CsCl-type HfCo | r2SCAN meta-GGA | density 12.39 g/cm³ | energy above competing phases -169 meV/atom | cohesive energy 5.96 eV/atom | states at Fermi level 0.38 per eV per atom
Rb2K4CdP2Te (R-3m) | r2SCAN meta-GGA | density 2.57 g/cm³ | energy above competing phases 12 meV/atom | cohesive energy 2.19 eV/atom
Mn2ReO6 (P-31m) | r2SCAN meta-GGA | density 7.31 g/cm³ | cohesive energy 5.33 eV/atom | states at Fermi level 0.33 per eV per atom
NaV3O5 (Cmcm) | r2SCAN meta-GGA | density 4.65 g/cm³ | energy above competing phases 24 meV/atom | cohesive energy 5.77 eV/atom
Ta3SiBi2 (C2) | r2SCAN+rVV10 | density 11.79 g/cm³ | energy above competing phases 118 meV/atom | cohesive energy 6.03 eV/atom | states at Fermi level 0.49 per eV per atom
TlRuO4 (P21/c) | r2SCAN meta-GGA | density 8.33 g/cm³ | energy above competing phases 48 meV/atom | cohesive energy 4.20 eV/atom
Fe2Co3Sn (C2/m) | r2SCAN meta-GGA | density 8.81 g/cm³ | energy above competing phases 212 meV/atom | cohesive energy 4.40 eV/atom | states at Fermi level 0.59 per eV per atom
NiFeCrO4 (Imma) | r2SCAN meta-GGA | density 5.40 g/cm³ | energy above competing phases -37 meV/atom | cohesive energy 5.30 eV/atom
o-LiBH4 | r2SCAN meta-GGA | density 0.70 g/cm³ | energy above competing phases -63 meV/atom | cohesive energy 3.23 eV/atom; vs experiment: density = 660 kg/m³ (298 K)
FeCrO3 (C2/m) | r2SCAN+U | density 4.79 g/cm³; vs experiment: FeCrO3 (R-3c): density = 5 g/cm³
Hf5C2 (I41/a) | r2SCAN meta-GGA | density 12.44 g/cm³ | energy above competing phases 86 meV/atom | cohesive energy 7.30 eV/atom | states at Fermi level 0.52 per eV per atom
Bi2Sn2O5 (P21) | r2SCAN+rVV10 | density 7.93 g/cm³ | energy above competing phases 61 meV/atom | cohesive energy 4.42 eV/atom
Hf2TiNbGa2 (P-3m1) | r2SCAN meta-GGA | density 9.88 g/cm³ | energy above competing phases 79 meV/atom | cohesive energy 5.33 eV/atom | states at Fermi level 0.52 per eV per atom
CoSbP2 (Immm), no spin | r2SCAN meta-GGA | density 5.80 g/cm³ | cohesive energy 3.61 eV/atom | states at Fermi level 0.009 per eV per atom
AgGa6As9 (F-43m) | r2SCAN+rVV10 | density 5.37 g/cm³ | energy above competing phases 133 meV/atom | cohesive energy 3.25 eV/atom | states at Fermi level 0.30 per eV per atom
ordered ZnTe0.5Se0.5 (Pna21) | r2SCAN+rVV10 | density 5.56 g/cm³ | energy above competing phases 17 meV/atom | cohesive energy 2.81 eV/atom
rocksalt BaSe | r2SCAN meta-GGA | density 4.89 g/cm³ | cohesive energy 4.67 eV/atom; vs experiment: density = 5.02 g/cm³ (cubic, 298 K), cohesive energy = 186 kcal/mol (six-coordinate structure)
Cu2ZnSi4CO12F2 (P-1) | r2SCAN+U+rVV10 | density 3.40 g/cm³
In2SnO4 (P21/c) | r2SCAN+rVV10 | density 6.76 g/cm³ | energy above competing phases 57 meV/atom | cohesive energy 4.60 eV/atom
NiSn2O5 (P-1) | r2SCAN+U+rVV10 | density 6.87 g/cm³ | energy above competing phases 88 meV/atom
Ni2HfZrS6 (P-3m1) | r2SCAN+rVV10 | density 5.10 g/cm³ | energy above competing phases 28 meV/atom | cohesive energy 5.35 eV/atom | states at Fermi level 0.07 per eV per atom
MnNi2 (Immm) | r2SCAN+rVV10 | density 8.49 g/cm³ | cohesive energy 4.56 eV/atom | states at Fermi level 0.885 per eV per atom
CaSi3S2 (R-3m) | r2SCAN meta-GGA | density 2.37 g/cm³ | energy above competing phases 84 meV/atom | cohesive energy 4.61 eV/atom
YCrNbO6 (Pc) | r2SCAN+U | density 5.27 g/cm³ | energy above competing phases 49 meV/atom | states at Fermi level 0.10 per eV per atom